Simulation summary

| Compound | Symmetry | Case | Theory | Remark | Result |
|---|---|---|---|---|---|
| diniobium nitride (Nb2N) | P-31m, trigonal | Y in solid solution, rich limits set by the pure elements or spontaneous vacancies, ignoring other compounds | RPBE on r2SCAN geometries | the same calculation in r2SCAN missed its lab check | equilibrium activation energy for diffusion by the Nb vacancy mechanism, relative to its most stable site (Nb-rich limit) 5.77 eV; N-rich equilibrium activation enthalpy of diffusion via V_Nb, with its most stable site as the zero of energy 4.55 eV |
| Nb4N3 | I4/mmm, tetragonal | Hf in solid solution, rich limits set by the pure elements or spontaneous vacancies, ignoring other compounds | RPBE on r2SCAN geometries | the same calculation in r2SCAN missed its lab check | equilibrium activation energy for diffusion by the Nb vacancy mechanism, relative to its most stable site (Nb-rich limit) 5.05 eV; N-rich equilibrium activation enthalpy of diffusion via V_Nb, with its most stable site as the zero of energy 3.68 eV |
| NbC | Fm-3m | dissolved Ir, rich limits set by the pure elements or spontaneous vacancies, ignoring other compounds | r2SCAN meta-GGA | this method missed its lab check; this route is in doubt | equilibrium activation energy for diffusion by the Nb vacancy mechanism, relative to its most stable site (Nb-rich limit) 7.14 eV; Nb-rich equilibrium activation enthalpy of diffusion via V_C, with its most stable site as the zero of energy 4.07 eV; C-rich equilibrium activation enthalpy of diffusion via V_Nb, with its most stable site as the zero of energy 7.07 eV; equilibrium activation energy for diffusion by the C vacancy mechanism, relative to its most stable site (C-rich limit) 4.26 eV |
| niobium nitride (NbN) | P-6m2, hexagonal | K in solid solution, rich limits set by the pure elements or spontaneous vacancies, ignoring other compounds | PBEsol on r2SCAN geometries | the same calculation in r2SCAN missed its lab check; a structure wasn't relaxed in its final electronic state; this route is in doubt | equilibrium activation energy for diffusion by the Nb vacancy mechanism, relative to its most stable site (Nb-rich limit) 6.05 eV; N-rich equilibrium activation enthalpy of diffusion via V_Nb, with its most stable site as the zero of energy 3.39 eV |